- Ru(PF3)5(g) = Ru(s) + 5 PF3(g): RPBE//rev-vdW-DF2 (remark: this method missed its lab check, putting depositions too far uphill) reaction energy (electronic) 1.59 eV, thermodynamic driving force as ΔG of reaction at 200 °C, each gas at 1 bar -1.87 eV, thermodynamic driving force as ΔG of reaction at 300 °C, each gas at 1 bar -2.52 eV, thermodynamic driving force as ΔG of reaction at 400 °C, each gas at 1 bar -3.15 eV
- amorphous Al2O3 with 7.2 OH per nm², reaction [C2H3O2]* + HfCl4 → Cl* + [C2H3O2]HfCl3* at a full inhibitor layer of acetic acid (bound by AcOH + OH* → C2H3O2* + H2O; 5.4 per nm²), 1.11 nm² cell: ωB97M-V//r2SCAN+rVV10 (remark: not checked against measurements; one patch of a glass that a learned potential made; the reference layer relaxed to a lower form; the slab has a lower form) apparent activation energy relative to the separated reactants 0.03 eV, barrier height measured from the adsorbed state 2.07 eV, reaction energy before product desorption, relative to the separated reactants 0.03 eV
- Si2N2O (amorphous, surface groups per nm²: 1.7 NH2, 3.4 OH, 3.4 NH), etch step (*O)SiF3 + HF(g) → *OH + SiF4(g) (HF breaking the last Si-O back bond; once the site has reacted with 2 HF; the site also has a dative bond to *NH2), at the Si that starts bonded to F at 1.64, F at 1.64, F at 1.67, N at 1.75 and O at 1.77 Å, whose 1.77 Å bond breaks, 1.18 nm² cell: rev-vdW-DF2//r2SCAN+rVV10 (remark: r2SCAN+rVV10 missed its lab check on barriers; a higher saddle may lie on the way; its edge-sharing tetrahedra may be unusually reactive; one patch of a glass that a learned potential made; one site of one small amorphous model; the reference surface relaxed to a lower form; the saddle covers only a later part of the step; the surface is metastable, as it has a lower form) barrier height ΔE‡ above the adsorbed pre-reaction complex 1.73 eV, ETS (relative to separated reactants) 1.05 eV
- gas-phase reaction RuO4 → RuO3 + O: r2SCAN-D4//PBE0-D3(BJ) (remark: not checked against measurements) bond-breaking enthalpy at 298 K 452.6 kJ/mol
- water-solvated anion HCO3⁻, singlet, protonated at O; ligand, in any protonation state: carbonate: ωB97M-V/SMD//B3LYP-D4 with no outer waters most negative donor-atom IAO charge -0.80 e, q_IAO(most positive H) 0.414 e
- monoclinic (P21/c) Hf0.5Zr0.5O2 with Gd on 6.25% of the cation sites, Si on 3.12% of the cation sites and compensating vacancies on 1.56% of the O sites, stress-free, one quasi-random Zr15Hf14Gd2SiO63 cell: DFT-LDA (remark: not checked against measurements) minimum pseudocubic lattice parameter 5.100 Å, intermediate pseudocubic lattice parameter 5.177 Å, max(apc, bpc, cpc) 5.249 Å
- amorphous ternary oxide containing indium and zinc in a mole ratio of 5 to 1, O atom (of a hydroxyl; neighbours In at 2.19 Å (which has 6 O), Zn at 2.24 Å (4 O), In at 2.27 Å (6 O); H at 0.991 Å; 0.99 Å from the defect) at interstitial H (charge -1; as a hydroxyl; nearest metals Zn at 2.1 Å, In at 2.5 Å, In at 2.5 Å, In at 2.6 Å and In at 3.2 Å): r²SCAN (remark: not checked against measurements; a learned potential made the glass; it may ionize in a larger cell; metals trap two of the electrons, and in HSE06 such forms are almost never as stable as charge +1; without the cell's charged background, about 0.2 eV higher per unit of positive charge; with the core hole its sign may differ) initial-state O 1s core-level shift (CLS) from the mean O binding energy in the defect-free film 0.94 eV, defect-induced initial-state shift in the O 1s binding energy of the same atom 0.59 eV
- AlI3(ads) → AlI2(ads) + I(ads) on θ-CuAl2(001) (Al termination, Cu precoverage 21.9 nm⁻²), 1.46 nm² surface supercell: r2SCAN+rVV10//rev-vdW-DF2 (remark: the same calculation in rev-vdW-DF2 missed its lab check on clean surfaces' barriers; the layer has a lower arrangement that the search missed; the surface itself rearranges; the layer rearranges into a lower form than its reference; the layer is metastable; no saddle was found on the path; a reactant or product has no intact minimum; the clean surface's value is doubtful; further bonds break past the saddle) E_top − E_top(clean surface) for the proposed reaction path, both vs. gas phase -1.96 eV
- vapor-phase elimination of atomic Br from NiOBr to give NiO: CCSD(T)//ωB97X-D3(BJ) (remark: not checked against measurements) bond strength (BDE, 0 K) 2.76 eV
- the gas-phase dissociation GeMe(OMe)3⁻ → GeMe(OMe)2 + OCH3⁻: ωB97M-V//ωB97X-D3(BJ) (remark: not checked against measurements; the ion is at best metastable) 0 K dissociation energy 2.05 eV
- B4 zinc oxide, Co_Zn center, using elemental reference phases for the atomic chemical potentials: rev-vdW-DF2 with HSE06 band edges (remark: not checked against measurements) ΔHf (EF = E_VBM + Eg/2) 1.38 eV, favoured charge state with the Fermi energy at the middle of the band gap 1 e
- lone Sc atom on a substrate-free pristine 1T-TiS2 single layer: RPBE on r2SCAN+rVV10 geometries (remark: the same calculation in r2SCAN+rVV10 missed its lab check) E_sheet + E_free atom − E_sheet+atom at the most stable site 5.55 eV, saddle-point energy for passing through, measured from the free-atom limit -3.02 eV
- antipolar orthorhombic (Pbca) Hf0.5Zr0.5O2 with Ca on 3.12% of the cation sites and compensating vacancies on 1.56% of the O sites, stress-free, one quasi-random Zr16Hf15CaO63 cell: r²SCAN (remark: not checked against measurements) ΔE relative to the polar Pca2_1 phase -11.6 meV per formula unit
- aqueous conversion of [Hf(C2H3O2)(OH)5]²⁻ (distorted pentagonal bipyramidal, singlet, ligand bound by 2 carboxyl O) to [Hf(C2H3O2)(OH)5]²⁻ (octahedral, singlet, ligand bound by 1 carboxyl O), ligand, in any protonation state: acetate: ωB97M-V/SMD//B3LYP-D4 with no outer waters (remark: not checked against measurements) change in standard Gibbs free energy at 25 °C -2.3 kJ/mol
- ferroelectric orthorhombic hafnia, F_O-V_O, charge-state-specific ground-state geometry: DD-r2SCAN (remark: not checked against measurements) (0/1-) thermodynamic transition level above the valence band edge 5.79 eV, rate of change with pressure of ET − EV for the (0/-1) level 12 meV/GPa, pressure coefficient of the (0/-1) transition level relative to the conduction band, as depth below the CBM -1 meV/GPa
- Si(111) with a full layer of F, one on each top Si atom, etch step (*Si)3Si• + C2F6(g) → (*Si)3SiF + CF3(CF2)(g) (the dangling bond taking F from C2F6), surface unit cell of 1.15 nm²: transition-state theory on rev-vdW-DF2//r2SCAN+rVV10 (remark: r2SCAN+rVV10 missed its lab check on barriers; semilocal DFT tends to lower or remove radicals' barriers) log10 of the rate of passing over the activation barrier in s⁻¹ per available site, gas reactant at 1 Torr, 25 °C -8.0, log10 of the rate of passing over the activation barrier in s⁻¹ per available site, gas reactant at 1 Torr, 250 °C -3.5, log10 of the rate of passing over the activation barrier in s⁻¹ per available site, gas reactant at 1 Torr, 600 °C -0.8, log10 of the unimolecular rate constant in s⁻¹ at 25 °C, adsorbed state to transition state 0.3, log10 of the unimolecular rate constant in s⁻¹ at 250 °C, adsorbed state to transition state 5.8
- ordered In0.125Al0.875N [Cm, monoclinic], Co_Al center, chemically ordered alloy, 4b site, 4 N neighbors, mean bond length 1.89 Å: r²SCAN Q_Bader(Co), q = +2 1.31 e, Q_Bader(Co), q = 0 1.33 e, Q_Bader(Co), q = -1 1.07 e
- HCl adsorbed on bare bixbyite Y2O3(111), coverage 0.52 per nm², reacted: split into Cl (on Y) and H (on O), 1 Cl-H bond opened: ωB97M-V//r2SCAN+rVV10 (remark: not checked against measurements; other products may be lower) reactive chemisorption energy, gas-phase reference (negative = exothermic) -3.67 eV
- gaseous IrCp(CNMe), name: (cyclopentadienyl)(methyl isocyanide)iridium: PBE0-D3(BJ)//ωB97X-D3(BJ) (remark: not checked against measurements; a ground state's spin is unsure) IE_v 6.19 eV, adiabatic IP 6.02 eV, vertical EA 0.55 eV, electron affinity E(optimized neutral) − E(optimized anion) 1.34 eV
- anatase titanium dioxide [I4_1/amd, tetragonal], F_i center: HSE minimum F–Ti interatomic distance in charge state -1 2.04 Å
- bilayer of α-In2Se3-type Ga2S3 (fourfold side up) on α-In2Se3-type Ga2S3 (fourfold side down) in AbBcA BcAaB stacking, stacking order: bottom → top, anions: uppercase: DFT-LDA (remark: not checked against measurements) spacing of the atomic planes bounding the van der Waals gap 2.911 Å, rigid-layer shear mode frequency 18.4 cm^-1, out-of-plane rigid-layer mode frequency 27.7 cm^-1
- hydrogenated amorphous carbon with 36 atomic percent hydrogen (simulated as C96H54), one triplet O2 molecule, at the minimum-energy site of one simulation cell, centre 2.58 Å from the closest atom of the guest-free glass, closest contact O···H = 2.51 Å: r2SCAN on r2SCAN+rVV10 geometries (remark: not checked against measurements; the glass is a bond-switching model; the search can miss sites where the gas takes an electron or reacts) gas insertion energy E_ins (w.r.t. the free gas, negative for binding) -0.13 eV
- gas-phase reaction In(OEt)3 + H2O → In(OH)(OEt)2 + EtOH: transition-state theory on ωB97M(2)//PBE0-D3(BJ) (remark: not checked against measurements; the saddle lies below the separated products; the reactants first form a complex; the barrier from the reactants' complex may be much higher) log10 k_eff (s⁻¹) per molecule at 100 Pa co-reactant pressure and 300 °C 6.4, log10 k_eff (s⁻¹) per molecule at 100 Pa co-reactant pressure and 400 °C 5.8
- gas-phase reaction H2O + Si(OCH3)(OSiH3)3 → CH3OH + Si(OH)(OSiH3)3, second reactant: a molecular model of a methoxy group; surface modeled: silica: r2SCAN-D4//ωB97X-D3(BJ) (remark: not checked against measurements) activation enthalpy at 298 K relative to the separated reactants on the singlet surface 71.7 kJ/mol